HSE06 on r2SCAN geometries predicts that a Ga atom (bonded to 4 O; to 5 O without the defect; 3.67 Å from the defect) at an O vacancy (charge +2; the missing O was bonded to 3 Ga and 1 Zn; nearest metals Zn at 2.3 Å, Ga at 2.4 Å, Ga at 2.5 Å, Ga at 2.6 Å and Ga at 3.2 Å) in amorphous Ga-Zn oxide (Ga:Zn = 5:1) (remark: such values missed their lab check; a learned potential made the glass; includes a lasting rearrangement of the glass) has a ⁷¹Ga quadrupolar coupling constant C_Q of -16.6 MHz.
r2SCAN+rVV10 gives a C atom (bonded to H and 2 C; one of 5 alike) of intact adsorbed aniline on bare, unpassivated (11̄02) surface of the α polymorph of Al₂O₃ (adsorption density 0.82 nm⁻²) a length of the C–H bond of 1.09 Å, a shortest C–C bond length of 1.39 Å, a longest C–C bond of 1.40 Å and a z − z(top heavy atom of the adsorbate-free surface) of 2.1 Å.
DFT-r2SCAN gives TiB₂ [P6/mmm, #191] (structure type AlB₂, shear plane (101̄0), shear direction [1̄21̄0], other σ_ij = 0) a bond length d of the most stretched B–B pair at a shear strain of 0% of 1.746 Å, a bond length d of the most stretched B–B pair at a shear strain of 1.4% of 1.755 Å, a bond length d of the most stretched B–B pair at a shear strain of 3.5% of 1.768 Å, a bond length d of the most stretched B–B pair at a shear strain of 7% of 1.793 Å, a bond length d of the most stretched B–B pair at a shear strain of 10.5% of 1.819 Å and a bond length d of the most stretched B–B pair at a shear strain of 14% of 1.848 Å.
DFT-r2SCAN gives an O atom (bonded to 1 In, 1 Ga and 2 Zn; 3.96 Å from the defect) at an O vacancy holding two H (charge +2; as one H on metal and a hydroxyl; the missing O was bonded to 3 In and 1 Zn; nearest metals In at 2.0 Å, Zn at 2.3 Å, In at 2.4 Å, In at 2.8 Å and Zn at 2.8 Å) in amorphous multicomponent oxide with In, Ga and Zn cations in a mole ratio of 2:1:3 (remark: not checked against measurements; a learned potential made the glass; without the cell's charged background, about 0.2 eV higher per unit of positive charge; with the core hole its sign may differ) an initial-state oxygen 1s core-electron binding energy minus its mean value in the film without defects of 0.61 eV and an initial-state O 1s core-level binding energy shift relative to the same atom in the defect-free structure of 0.53 eV.